Formula; Space group; Case; Method; Remark; Result
Hf3Ta2S2Se8; Cm; sheet, 1-layer-thick film; LDA; -; electronic density of states near the Fermi level (within about 0.2 eV) 0.393 states/eV per atom
YbPt2B(11-20) surface; P6222; 3.6 Å thick; GGA-PBEsol; doubtful; electronic density of states near the Fermi level (within about 0.2 eV) 2.703 states/eV per atom
Hf6ZrTi2; P6/mmm; -; GGA-PBEsol; -; electronic density of states near the Fermi level (within about 0.2 eV) 0.917 states/eV per atom
Hf5In2; -; (100) film, about 13 Å thick ({211} on the underlying cubic axes), with Sc for the outermost Hf; GGA-PBEsol; -; electronic density of states near the Fermi level (within about 0.2 eV) 1.170 states/eV per atom
BaCaGa(1 0 1) surface; P4/nmm; 17.2 Å thick; GGA-PBEsol; -; electronic density of states near the Fermi level (within about 0.2 eV) 1.522 states/eV per atom
TaW; Fd-3m; -; r2SCAN+rVV10; -; "electronic density of states near the Fermi level (within about 0.2 eV) 0.704 states/eV per atom; ⟨v_F⟩ 6.861 10⁵ m/s"
Y3Au2Ge4; C2/m; -; HSE06; -; electronic density of states near the Fermi level (within about 0.2 eV) 0.298 states/eV per atom
ZrTiSn; -; (001) film, slab thickness of about 8 Å, indexed in the ordered cell, Sn atoms nearest the surface replaced with Pb; LDA; -; electronic density of states near the Fermi level (within about 0.2 eV) 1.442 states/eV per atom
CrPd3Au; C2/c; (110) surface, 8.6 Å film; HSE06; not the ground state; "electronic density of states near the Fermi level (within about 0.2 eV) 0.226 states/eV per atom; degree of spin polarisation around E_F -2.36 %; maximum spin magnetic moment on a single atom 3.780 μB"
HfTiSi(0 1 0) surface; Pnma; 3.6 Å thick; r2SCAN+SOC; -; electronic density of states near the Fermi level (within about 0.2 eV) 1.678 states/eV per atom
Zr2MnCu(1 1 0) surface; P4/mmm; 4.5 Å thick; GGA-PBEsol; -; "electronic density of states near the Fermi level (within about 0.2 eV) 1.129 states/eV per atom; degree of spin polarisation around E_F -13.33 %; maximum spin magnetic moment on a single atom 1.052 μB"
Li2BaMg2Si2(10-10) surface; R-3m; 6.5 Å thick; r²SCAN; -; electronic density of states near the Fermi level (within about 0.2 eV) 0.363 states/eV per atom
Pd4Au3Al(1 0 0) surface; I4/mmm; 8.2 Å thick; r2SCAN+D3(BJ); doubtful; electronic density of states near the Fermi level (within about 0.2 eV) 0.241 states/eV per atom
ZrPd2Al5; I4/mmm; (100) surface, 4.1 Å film; HSE06; -; electronic density of states near the Fermi level (within about 0.2 eV) 0.498 states/eV per atom
CrMo2CN2(11-20) surface; P-6m2; 8.5 Å thick; r²SCAN; -; electronic density of states near the Fermi level (within about 0.2 eV) 0.463 states/eV per atom
AlB2-type magnesium diboride(10-11) surface; -; 8.5 Å thick; HSE06; -; electronic density of states near the Fermi level (within about 0.2 eV) 0.199 states/eV per atom